With r2SCAN with HSE06 band edges, we obtain for the point defect Ba_i in BaAs2O6 (space group C2/c) (remark: further charges may be stable) an emission FWHM at room temperature for electron capture in charge state +1 of 0.80 eV.

Calculations on Sr2Pt2Zn (space group C2/c) with r²SCAN yield a Vzz(Pt) of -32.8 ×10²¹ V/m² and an EFG asymmetry parameter η at the Pt site of 0.80.

Calculations on mobile holes (h⁺) in RbCu2Br3 (space group Cmcm) with HSE06 with spin–orbit coupling (remark: The holes are so heavy that they may hop rather than move in bands, which the calculation assumes) yield an absolute Seebeck coefficient S(T = 300 K) at doping level N = 1e+18 cm⁻³ of 712 μV K⁻¹, an absolute Seebeck coefficient S(T = 300 K) at doping level N = 1e+19 cm⁻³ of 514 μV K⁻¹, an absolute Seebeck coefficient S(T = 300 K) at doping level N = 1e+20 cm⁻³ of 323 μV K⁻¹ and an absolute Seebeck coefficient S(T = 300 K) at doping level N = 1e+21 cm⁻³ of 164 μV K⁻¹.

With HSE06 with spin–orbit coupling, we obtain for mobile holes (h⁺) in RbCuO (space group I4/mmm) (remark: The holes are so heavy that they may hop rather than move in bands, which the calculation assumes) an absolute Seebeck coefficient S(T = 900 K) at doping level N = 1e+18 cm⁻³ of 816 μV K⁻¹, an absolute Seebeck coefficient S(T = 900 K) at doping level N = 1e+19 cm⁻³ of 618 μV K⁻¹, an absolute Seebeck coefficient S(T = 900 K) at doping level N = 1e+20 cm⁻³ of 419 μV K⁻¹ and an absolute Seebeck coefficient S(T = 900 K) at doping level N = 1e+21 cm⁻³ of 219 μV K⁻¹.

Calculations on BaPd3Pt2 (space group P6/mmm) with r²SCAN yield an EFG asymmetry parameter η at the Pd site of 0.31.

Calculations on Se2S (space group P21) with HSE06 with spin–orbit coupling yield an undoped electrical conductivity over relaxation time at 900 K of 1.9e-05 ×10¹⁸ per Ω m s.

Calculations on Li2ScIrO6 (space group P21/c) with r²SCAN yield a Vzz(Ir) of 11.0 ×10²¹ V/m², an EFG asymmetry parameter η at the Ir site of 0.92, an unsigned quadrupole coupling constant (QCC) of Ir of 217 MHz and a highest ν_NQR(Ir) of 123 MHz.

Calculations on the 193Ir nuclear gamma resonance (NGR) spectrum of Fe3RhIr3 (space group P63/m) with r²SCAN yield a ΔEQ(Ir) of 0.31 mm/s, a Vzz(Ir) of 1.92 ×10²¹ V/m² and an EFG asymmetry parameter η at the Ir site of 0.53.

With HSE, we obtain for As on C's site next to Ge on C's site in C (space group Fd-3m) an Eb (EF at the VBM, energy released on pairing) of -2.15 eV, an Eb (EF at midgap, energy released on pairing) of -2.15 eV and an Eb (neutral pair from neutral constituents, energy released on pairing) of -1.85 eV.

With r2SCAN+rVV10, we obtain for R-3m KBiS2(10-14) on I-42d SiO2(100) an interfacial work of separation of 0.19 J m-2 and an interface dipole of -0.95 eV.

Calculations on the point defect Mn_Sr in SrAu2S2 (space group I41/amd) (in the growth that favours it most) with r2SCAN+rVV10 with HSE06 band edges yield a formation energy E_f of the defect with charge +1 for a Fermi level at the top of the valence band of 0.96 eV and a formation energy E_f of the defect with charge 0 for a Fermi level at the top of the valence band of 1.23 eV.

Calculations on Pd14AuAl (space group Amm2) with r²SCAN yield a Vzz(Au) of 9.72 ×10²¹ V/m², an EFG asymmetry parameter η at the Au site of 0.18, an unsigned quadrupole coupling constant (QCC) of Au of 129 MHz and a highest ν_NQR(Au) of 64.6 MHz.

Calculations on La6RhIr2Pt (space group R3) with r²SCAN yield a Vzz(Pt) of -10.3 ×10²¹ V/m² and an EFG asymmetry parameter η at the Pt site of 0.00.

With r2SCAN with spin–orbit coupling, we obtain for LiFeO2 (space group Pna21) an orbital moment μL of Fe for spins parallel to the c axis of 0.016 μ_B and a Fe orbital moment for magnetization along the b axis of 0.016 μ_B.

With r²SCAN, we obtain for Sr6AgZn (space group I4/mmm) a plasma energy ħω_p of 2.65 eV, a root mean square (RMS) electron velocity on the Fermi surface of 4.56 ×10⁵ m/s, a product of resistivity and mean free path of 33.9 ×10⁻¹⁶ Ω m², a ħω_p,min of 2.14 eV, a maximum plasma energy ħω_p of 2.87 eV and a ρλ along the most favorable axis of 30.0 ×10⁻¹⁶ Ω m².

With HSE06 with spin–orbit coupling, we obtain for W3MoSe8 (space group P-6m2) an intrinsic electrical conductivity in the c direction divided by the relaxation time at 600 K of 4.8e-06 ×10¹⁸ per Ω m s and an intrinsic electrical conductivity in the c direction divided by the relaxation time at 900 K of 0.00058 ×10¹⁸ per Ω m s.